Computed values

CoBr2 (space group P-3m1), sheet, 4 layers by mTASK → CBM depth below vacuum 4.20 eV
HfSn2F8, substitutional Ga on the Sn site (GaSn) in a sheet, 1-in-8 replacement by BLYP (remark: doubtful) → CBM depth below vacuum 3.81 eV
(11-20)-oriented rhombohedral AlPrO3 surface, 5.3 Å slab by PBEsol → CBM depth below vacuum 3.36 eV
HoPO4, (110) film, about 10 Å thick by PBEsol → CBM depth below vacuum 6.01 eV
monoclinic ZrTeS4 (space group P2/m, #10), nanosheet, 2L by r2SCAN+rVV10 → CBM depth below vacuum 4.84 eV
(11-20)-oriented rhombohedral HgAsP surface (space group R3m, #160), 5.2 Å slab by PBEsol → CBM depth below vacuum 3.97 eV
(100)-oriented tetragonal SnMnTl2Te4 surface (space group I-42m, #121), 4.2 Å slab by PBEsol (remark: not the ground state) → CBM depth below vacuum 4.63 eV
orthorhombic ordered ScSBr0.5I0.5 (space group Pmm2, #25), nanosheet, 1-layer by HSE06+D3 (remark: doubtful) → CBM depth below vacuum 3.93 eV
(001)-oriented tetragonal NdTeCl surface (space group P4/nmm, #129), 8.0 Å slab by PBEsol → CBM depth below vacuum 5.43 eV
(100)-oriented orthorhombic CaBaSi surface (space group Pnma, #62), 12.7 Å slab by HISS+SOC → CBM depth below vacuum 3.71 eV
Zn2SrAs2, (100) thin film, ≈8-Å-thick layer with the outermost As substituted by P, indices in the ordered crystal's lattice basis by HSE06 → CBM depth below vacuum 3.30 eV
(110)-oriented orthorhombic KHS surface (space group Pmc21, #26), 4.1 Å slab by LDA → CBM depth below vacuum 1.57 eV
CaTiF6 (space group Fm-3m), (001) surface, 12.3 Å film by HISS → CBM depth below vacuum 3.92 eV
ordered UO2Br0.25Cl0.75, nanosheet by r2SCAN (remark: doubtful) → CBM depth below vacuum 5.95 eV
(10-10)-oriented rhombohedral SnCdRb2Cl6 surface (space group R-3, #148), 4.4 Å slab by HSE06 → CBM depth below vacuum 2.13 eV
(110)-oriented chalcopyrite SnCdSb2 surface, 9.2 Å slab by HSE06 → CBM depth below vacuum 4.21 eV
(11-20)-oriented rhombohedral YbCsS2 surface (space group R-3m, #166), 4.0 Å slab by PBEsol (remark: 4f levels left out) → CBM depth below vacuum 2.19 eV
(10-10)-oriented NiAs-type MgSe surface, 10.0 Å slab by HSE06 → CBM depth below vacuum 3.67 eV
(100)-oriented orthorhombic FeAsO4 surface (space group Pmn21, #31), 11.6 Å slab by PBEsol (remark: not the ground state) → CBM depth below vacuum 6.72 eV
(010)-oriented monoclinic Ga2TiF8 surface (space group C2/m, #12), 10.3 Å slab by HSE06 → CBM depth below vacuum 5.08 eV
(010)-oriented orthorhombic InScYN3 surface (space group Pmmn, #59), 11.8 Å slab by PBEsol → CBM depth below vacuum 2.81 eV
(11-20)-oriented rhombohedral Al4CdAs4Se surface (space group R3m, #160), 4.0 Å slab by LDA → CBM depth below vacuum 3.81 eV
(010)-oriented orthorhombic Cu2SiS3 surface (space group Fdd2, #43), 16.5 Å slab by HSE12s → CBM depth below vacuum 4.00 eV
ZnNi4O5, (001) thin film, ~7 Å thick ({110} of the parent cubic lattice), outermost Ni replaced by Mn by HSE06 (remark: doubtful) → CBM depth below vacuum 3.11 eV
In2Te5(II) (space group C2/c, #15), nanosheet, 1-layer by rVV10 → CBM depth below vacuum 4.10 eV
Ge2O3, Se substituting for O in a sheet, 1 in 18 by revTPSS (remark: doubtful) → CBM depth below vacuum 2.50 eV
(001)-oriented monoclinic Si surface (space group C2/m, #12), H-terminated 12.5 Å slab by r2SCAN+rVV10 → CBM depth below vacuum 3.75 eV
(010)-oriented monoclinic InSrClBr2 surface (space group P21/m, #11), 9.4 Å slab by PBEsol → CBM depth below vacuum 2.43 eV
(100)-oriented monoclinic Bi2MnMgS4Br2 surface (space group C2/m, #12), 12.5 Å slab by r2SCAN (remark: not the ground state) → CBM depth below vacuum 3.86 eV
SrCuO4 (space group P-1), (001) surface, 6.1 Å film by r2SCAN → CBM depth below vacuum 5.00 eV
(010)-oriented monoclinic RbCl2F surface (space group Cm, #8), 9.2 Å slab by LDA → CBM depth below vacuum 3.87 eV
monoclinic Sb2AsS2 (space group C2/m, #12), nanosheet, 1-layer by r2SCAN+D3(BJ)+SOC → CBM depth below vacuum 3.45 eV